{"formula": "the reaction CHCCC* → CCCC* + H* on Ru(10-15)", "xc": "harmonic transition-state theory on r2SCAN+rVV10//rev-vdW-DF2", "remark": "the same calculation in rev-vdW-DF2 missed its lab check on barriers", "base-10 logarithm of the forward reaction rate constant in s⁻¹ at 200 °C": 7.4, "base-10 logarithm of the forward reaction rate constant in s⁻¹ at 300 °C": 8.3, "base-10 logarithm of the forward reaction rate constant in s⁻¹ at 400 °C": 9.0, "log10 of the reverse rate constant in s⁻¹ at 300 °C, per site at unit coverages": 5.7}
{"formula": "cyclo[CH(SiCl)CHCHCHCH]* -> (Cp)* + SiCl* on Si-terminated CoSi2(111)", "xc": "harmonic transition-state theory on RPBE//rev-vdW-DF2", "base-10 logarithm of the forward reaction rate constant in s⁻¹ at 200 °C": 4.3, "base-10 logarithm of the forward reaction rate constant in s⁻¹ at 300 °C": 5.9, "base-10 logarithm of the forward reaction rate constant in s⁻¹ at 400 °C": 7.1, "log10 of the reverse rate constant in s⁻¹ at 300 °C, per site at unit coverages": 2.9}